Calculated properties

formula & space group & system & functional & remark & result \\
\hline
the aqueous cleavage of the Si-Ge bond of SiH3-GeH3 (a cluster model of SiGe) by water & - & 3 further explicit waters, in pure water, direct path with no adduct & PBE0-D3(BJ)/SMD//B3LYP-D4 & this method missed its lab check; in ωB97M-V/SMD it lies below a neighboring minimum, so is no barrier from that side & relative Gibbs energy of TS2 (2 H transfers, 25 °C, separated reactants = 0) 83.4 kJ/mol \\
loss of CO from FeCl$_{2}$(CO)$_{3}$ to give FeCl$_{2}$(CO)$_{2}$ in the gas phase & - & - & r²SCAN-D4//ωB97X-D3(BJ) & not checked against measurements; a ground state's spin is unsure & BDE at 0 K 0.12 eV \\
abstraction SnCl$_{4}$(g) + H(g) → SnCl$_{3}$(g) + HCl(g) & - & - & transition-state theory with Eckart tunneling on ωB97M-V//ωB97X-D3(BJ) & - & log10 k$_{HPL}$ at 100 °C (k in cm³/molecule/s) -14.6; log10 k$_{HPL}$ at 200 °C (k in cm³/molecule/s) -13.6; log10 k$_{HPL}$ at 300 °C (k in cm³/molecule/s) -13.0; log10 k$_{HPL}$ at 400 °C (k in cm³/molecule/s) -12.5 \\
clean Si(001)-2×1, strained by −3.0% in its plane & - & reaction S (adatom) + Si (top layer) → S (top layer) + Si (adatom) (an adatom's exchange into the top layer), 2.22 nm² cell & HSE06-D3(BJ)//r²SCAN+rVV10 & not checked against measurements & activation energy 1.54 eV; energy barrier of the reverse step 0.69 eV; maximum uphill energy along the reaction pathway, from any state to any later one 1.54 eV \\
Y,Ta-codoped polar orthorhombic ZrO$_{2}$ (Pca2₁) with 6.25% Y and 6.25% Ta on the cation sites & - & stress-free, Zr$_{28}$Y$_{2}$Ta$_{2}$O$_{64}$ SQS supercell, one configuration & HSE06 & not checked against measurements & calculated E$_{g}$ (counting any defect levels) 5.32 eV \\
HfSn & P2$_{1}$3, #198 & r2SCAN-optimized geometry & PBEsol & the lattice has imaginary phonons at 295 K in one or more functionals & ρ₀λ product (constant mean free path approximation) 15.6 ×10⁻¹⁶ Ω m² \\
single Pd atom on unsupported pristine monolayer hexagonal BN at 4% equibiaxial tensile strain & - & - & rev-vdW-DF2 on r²SCAN+rVV10 geometries & not checked against measurements & through-plane migration barrier across the sheet from the landing site 6.01 eV \\
HfF$_{4}$ (amorphous) & - & reaction Hf(C2H5)3* + F* → Hf vacancy + HfF(C2H5)3(g) at a top Hf atom (originally bonded to 6 F), 1.39 nm² slab cell & ωB97M-V//r²SCAN+rVV10 & not checked against measurements; one site of one small amorphous model & energy change on desorption of the etch product 2.91 eV \\
splitting of chemisorbed CHOH into adsorbed COH and a hydrogen adatom on Si-terminated WSi$_{2}$(112) with the tetragonal structure & - & - & r²SCAN+rVV10//rev-vdW-DF2 & not checked against measurements; the surface itself rearranges & reaction energy for separately adsorbed reactants and products 0.01 eV \\
cleavage of the Si–O bond by H$_{2}$SO$_{4}$ in water for the SiF$_{3}$-OSiH$_{3}$ cluster model of SiO$_{2}$ & - & associative mechanism, 3 additional explicit waters, preformed etchant complex at 1 mol/L & ωB97M-V/SMD//B3LYP-D4 & this method missed its lab check & G$_{rel}$ of the reactant complex (RC) at 25 °C, with the infinitely separated reactants set to zero 31.0 kJ/mol; Gibbs free energy of the first intermediate (adduct) relative to the separated reactants at 25 °C 42.9 kJ/mol; G$_{rel}$ of intermediate 2 (adduct, 25 °C, reference: reactants at infinite separation) 61.4 kJ/mol; Gibbs free energy of TS3 (Si-O bond cleavage) relative to the separated reactants at 25 °C 65.6 kJ/mol; Gibbs free energy of the product complex relative to the separated reactants at 25 °C 55.0 kJ/mol \\
wurtzite-type GaN with scandium substituted on 33.3% of the cation sites & - & stress-free, Ga$_{32}$Sc$_{16}$N$_{48}$ SQS supercell, one configuration & PBEsol & not checked against measurements & thickness coupling coefficient kt² 9.6 % \\
the reaction MoO2F* → MoO2* + F* on Mo(110) precovered with 7.1 C per nm² & - & 1.12 nm² cell & r²SCAN+rVV10//rev-vdW-DF2 & the same calculation in rev-vdW-DF2 missed its lab check on clean surfaces' barriers; the surface itself rearranges; the layer has a lower arrangement that the search missed; the barrier may be too high, as the path starts above the reactants' lowest state; the search may have missed a lower arrangement of the layer; may include a further rebuilding of the surface; DFT didn't follow the whole path & activation energy (E$_{a}$) relative to the adsorbed reactant state 0.56 eV \\
an isolated pair of neutral S and Ru atoms & - & lowest electronic state found, head-on collision, by centre-of-mass energy & scalar-relativistic CCSD(T) & not checked against measurements & closest-approach distance at 3000 eV 0.3723 angstrom \\
InGaZnO$_{4}$ in the amorphous state & - & In atom (with a share of the trapped electrons; neighbours O at 2.11, 2.15, 2.18, 2.35 and 2.38 Å; nearest metal Zn at 2.71 Å; 1.97 Å from the defect) at an O vacancy (charge 0; the missing O was bonded to 3 In and 1 Zn; nearest metals Zn at 1.6 Å, In at 2.0 Å, In at 2.3 Å, In at 2.5 Å and Zn at 3.0 Å) & LAK on r²SCAN geometries & such values missed their lab check, which had only other elements; a learned potential made the glass & indium-115 quadrupolar coupling C_Q -143 MHz; EFG asymmetry parameter η 0.60 \\
reaction 1/3 Rh(s) + HI(g) → 1/3 RhI3(s) + 1/2 H2(g) & - & - & optB88-vdW//rev-vdW-DF2 & not checked against measurements & electronic energy of reaction -0.85 eV; Gibbs free energy change at 200 °C for gaseous reactants and products each at 1 bar -0.37 eV; Gibbs free energy change at 300 °C for gaseous reactants and products each at 1 bar -0.28 eV; Gibbs free energy change at 400 °C for gaseous reactants and products each at 1 bar -0.19 eV \\
Ga-Zn-O in the amorphous phase (Ga:Zn at. ratio 1:2) & - & Zn atom (bonded to 4 O; 2.53 Å from the defect) at interstitial H (charge +1; as a hydroxyl; nearest metals Zn at 2.5 Å, Zn at 2.5 Å, Zn at 2.5 Å, Zn at 2.9 Å and Ga at 2.9 Å) & LAK on r²SCAN geometries & such values missed their lab check; a learned potential made the glass & ⁶⁷Zn C_Q 27.0 MHz \\
thermal ALD of Ru on Ru(0001) from Ru(dmpd)2, then HCOOH & - & doses: 10 Pa for 2 s then 100 Pa for 10 s, with 5 s purges, dmpd: 2,4-dimethylpentadienyl & a mean-field microkinetic model on optB88-vdW//rev-vdW-DF2 (worse than guessing on published processes) & this model missed its lab check; the model has no sink for the precursor's carbon, so any that stays limits growth; self-limited growth & net Ru deposition per ALD cycle at 400 °C 1.0 atoms/nm² \\
Ge & - & Ti in an interstitial position (Ti$_{i}$), ground-state structure at each charge state q & HSE06 & - & lowest principal value of the defect elastic dipole, q = +2, Fermi energy at the valence-band maximum (expansion positive) 7.2 eV; second-largest principal value of the elastic dipole tensor P$_{ij}$ at q = +2 with the Fermi level at the valence band edge (positive sign for expansion) 7.2 eV; elastic dipole tensor, max. principal value (q = +2, E$_{F}$ at VBM, > 0 for expansion) 7.8 eV \\
gas-phase reaction ZnCl(OEt) → ZnCl + OEt & - & - & PBE0-D3(BJ) & - & d(Zn-O) to the leaving ligand in the reactant 1.756 angstrom; summed Wiberg-Mayer bond order to the departing ligand 0.47; reciprocal of the compliance constant of the bond that breaks 358 N/m; QTAIM charge of the leaving ligand in the reactant -0.59 e; bond snapping energy (electronic, unrelaxed fragments) 342 kJ/mol \\
Pt diffusion along the Σ5 (310)[001] symmetric tilt grain boundary in fcc Cu & - & - & RPBE & the same calculation in r2SCAN missed its lab check & relative stability of substitutional Pt (energy above the lowest-energy Pt state there) 0.00 eV; energy of substitutional Pt paired with an Cu-site vacancy, relative to the lowest-energy Pt state there 0.58 eV; relative energy of the Pt interstitial or interstitialcy, referenced to the most stable Pt state there 0.29 eV \\
amorphous SiO2 with 4.1 OH per nm² & - & bis(ethylcyclopentadienyl)ruthenium adsorbed on a full inhibitor layer of 2,2,6,6-tetramethyl-3,5-heptanedione (enol) (bound by Hthd + OH* → C11H19O2* + H2O; 1.4 per nm²), less one molecule per cell,, 1.45 nm² cell & r²SCAN+rVV10 & one patch of a glass that a learned potential made; the slab has a lower form & shortest H–O distance between the molecule and the surface (H in the molecule, O in the surface) 2.39 angstrom; z(Ru, precursor) − z(top heavy atom, undisturbed layer) -0.6 angstrom; Bader charge of the adsorbate 0.01 e \\
Ruddlesden-Popper phase Ba$_{3}$Sn$_{2}$O$_{7}$ & - & space group I4/mmm, zero stress & r²SCAN+rVV10 & not checked against measurements & average length of the bonds to barium 2.863 angstrom; minimum Ba bond distance d$_{min}$ 2.637 angstrom; effective number of nearest neighbors around Ba 9.8; Δr$_{max}$(Ba) from the ideal site 0.04 angstrom; average length of the bonds to tin 2.067 angstrom; minimum Sn bond distance d$_{min}$ 2.059 angstrom \\
an adatom of Mo on free-standing monolayer h-BN & - & - & HSE06 & the electrons may not be bound; the conduction band edge is a weakly bound state; such values missed their lab check & (0/1-) thermodynamic transition level below the conduction band edge -0.06 eV \\
bare (110) face of tungsten & - & reaction Mo(CO)6 → Mo(CO)5* + CO* at a full inhibitor layer of ethanol (bound by EtOH → C2H5O* + ½ H2; 6.7 per nm²), less one molecule per cell,, in-plane cell area 1.48 nm² & r²SCAN+rVV10 & not checked against measurements; the inhibitors move aside, over an unknown barrier; the reference layer relaxed to a lower form; the top may be a constrained point on the way into the layer & transition-state energy relative to the separated reactants 1.22 eV; E$_{TS}$(inhibited) − E$_{TS}$(uninhibited), each at its best site 6.82 eV \\
C dangling bond (backed by three Si, a C adatom over a second-layer C) near the interface of nitrided SiO2 on the polar faces of 4H-SiC & - & 0.4 Å into the amorphous SiO2 from interface 1, the Si face, (0001), of 4H-SiC against nitrided SiO2 & HSE06 & one site in one model; this method missed its lab check & (+1/0) charge transition level above the VBM of 4H-SiC 2.53 eV; +1/0 ionization level below the CBM of 4H-SiC 0.61 eV; (+1/0) charge transition level above the a-SiO$_{2}$ VBM 5.09 eV; E$_{CBM}$(a-SiO$_{2}$) − ε(+1/0) 2.39 eV \\
amorphous In-Zn oxide (In:Zn = 1:1) & - & In atom (neighbours O at 2.14, 2.17, 2.19, 2.21, 2.22 and 2.35 Å; nearest metal Zn at 2.91 Å; 4.28 Å from the defect) at interstitial H (charge 0; as H on metal; nearest metals Zn at 1.7 Å, In at 2.1 Å, In at 2.4 Å, In at 3.0 Å and In at 3.3 Å) & r2SCAN & a learned potential made the glass; the structure isn't a minimum in HSE06; this form is never the stable one in HSE06 & integrated s spin density within the atom's PAW sphere -0.002 electrons; p contribution to the atom's net spin in its projector augmented-wave (PAW) sphere 0.000 electrons; d spin density integrated over the atom's PAW sphere 0.001 electrons \\
4H-SiC & - & Ti replacing C (Ti$_{C}$), 4H phase, 1×10²⁰ cm⁻³ of off-center Ti_C(h) in the +2 charge state, akin to a vacancy-interstitial complex, without electron-phonon scattering & PBEsol (partly with r²SCAN force constants) + T-matrix and Boltzmann transport & the same calculation in r2SCAN missed its lab check on dopants that give free carriers; from a small supercell, whose images affect the defect strongly & avg. phonon-defect scattering rate (ΔM only, f = 2 THz) 0.15 ns⁻¹; avg. phonon-defect scattering rate (ΔM only, f = 3 THz) 0.85 ns⁻¹; avg. phonon-defect scattering rate (ΔM only, f = 4 THz) 3.4 ns⁻¹; avg. phonon-defect scattering rate (ΔM only, f = 6 THz) 40 ns⁻¹; avg. phonon-defect scattering rate (ΔM only, f = 8 THz) 86 ns⁻¹; avg. phonon-defect scattering rate (ΔM only, f = 12 THz) 40 ns⁻¹ \\
the reaction SiCl2OH* → SiCl2* + OH* on Si-terminated hexagonal MoSi2(10-11) & - & - & r²SCAN+rVV10//rev-vdW-DF2 & the same calculation in rev-vdW-DF2 missed its lab check & activation energy (E$_{a}$) relative to the adsorbed reactant state 0.20 eV \\
substrate-free film of 3 cation planes cleaved parallel to (111) from a rhombohedral HfO$_{2}$ crystal (R3) & - & indices referred to a 5.1 × 5.1 × 5.1 Å cell, clean surfaces, faces labeled by the as-cut polarization & HSE06 on r²SCAN+rVV10 geometries & not checked against measurements & energy of the parent bulk crystal relative to the bulk monoclinic (P21/c) phase 210.9 meV per cation \\
α-Al2O3 & R-3c & interstitial Ir, net spin 0 μB at charge +1 and 1 μB at charge 0 & HISS & one charge is never the lowest (negative U); such values missed their lab check & ΔE$_{rel}$ at q = +1, initial geometry q = 0 2.26 eV; Huang–Rhys factor S for relaxation in charge state +1 from the geometry of charge state 0 67; energy of the effective phonon mode at charge +1, 1D configuration coordinate for the +1/0 transition 29 meV; ΔE$_{rel}$ at q = 0, initial geometry q = +1 2.23 eV; Huang–Rhys factor S for relaxation in charge state 0 from the geometry of charge state +1 77; energy of the effective phonon mode at charge 0, 1D configuration coordinate for the +1/0 transition 25 meV \\
pseudomorphic Zn on Ir(110) & - & - & rev-vdW-DF2 & the same calculation in r2SCAN+rVV10 missed its lab check on wetting & energy per atom to add ML 1, referenced to strain-free bulk metal (negative if wetting) -1.46 eV; energy per atom to add ML 2, referenced to strain-free bulk metal 0.04 eV; energy per atom to add ML 3, referenced to strain-free bulk metal -0.13 eV; Δγ = (E$_{ML}$/sub − E$_{sub}$ − N E$_{bulk}$)/A -2.22 J m-2; binding energy per atom of the first monolayer relative to free atoms (positive = bound) 2.56 eV; burial energy per atom of the first monolayer, below the substrate's top layer 1.17 eV \\
gaseous SeH(NH2) & - & name: amidohydridoselenium & ωB97X-D3(BJ) & - & Se Hirshfeld charge 0.02 e; Hirshfeld charge on the terminal H atom bonded to the central Se 0.02 e; Hirshfeld charge on the NH2 ligand -0.04 e \\